DFT results

r2SCAN+rVV10 run on bare β-Si3N4(0001), reaction Ti(NMe2)3* → Ti(NMe2)2* + NMe2* (further dissociation; following Ti(NMe2)4 → Ti(NMe2)3* + NMe2*; the grafted Ti is bonded to three N of the surface), simulation cell of area 1.50 nm² (remark: the saddle may be that of another motion) finished: change in the supercell dipole moment along the outward surface normal from the pre-reaction surface to the TS = 0.08 e Å
r2SCAN+rVV10 run on slab of Si(110) whose top-layer atoms are each capped with one F, etch step (*Si)(*SiF)SiF2 + F2(g) → (*Si)SiF3 + *SiF2 (F2 breaking the Si-Si chain bond; once the site has reacted with 1 F2), in-plane cell area of 1.25 nm² finished: Δμ_z per cell (TS − initial surface, z pointing out of the surface) = -0.04 e Å
r2SCAN+rVV10 run on (2×1)-reconstructed Si0.5Ge0.5(100) surface with each dimer atom terminated by one chlorine atom, etch step (*Si)GeCl3 + Cl2(g) → *SiCl + GeCl4(g) (Cl2 breaking the last Ge-Si back bond; once the site has reacted with 2 Cl2), at the Ge that starts bonded to Cl at 2.18, Cl at 2.18, Cl at 2.19, Cl at 2.77 and Si at 2.53 Å, whose 2.53 Å bond breaks, 1.22 nm² cell (remark: includes the strain of a crowded layer; may include the relief of strain in an etched pit; one random arrangement of the alloy) finished: change in outward dipole moment per cell after the reaction step and removal of any gaseous product, relative to the surface before the step = 0.16 e Å